Compound & Symmetry & Method & Result \\
\hline
Mg$_{6}$PdCu$_{2}$ & Immm, #71 & r²SCAN & calculated band gap 0.00 eV \\
La3YbO4Se3 & Amm2 & r²SCAN & mean Bader charge (La) 2.05 e; mean Bader charge (Yb) 1.99 e; mean Bader charge (O) -1.37 e; mean Bader charge (Se) -0.88 e \\
Sr$_{2}$Au$_{3}$Zn$_{4}$In & P$\bar{4}$m2, #115 & r²SCAN & absorption of a small sphere in water (400 to 700 nm) 23 μm²/μm³; absorption of a small sphere in water (700 to 1350 nm) 4.1 μm²/μm³ \\
C$_{7}$H$_{6}$N$_{4}$NiS$_{2}$ & P2$_{1}$/c, #14 & r²SCAN+rVV10 shifted to the HSE06 gap & onset of direct absorption at 1 per μm 3.42 eV; calculated onset above band gap 0.22 eV; onset of direct absorption at 10 per μm 3.87 eV; direct absorption at 589 nm 0.00 per μm; efficiency of an ideal solar cell 0.5 μm thick by direct absorption 1.5 % \\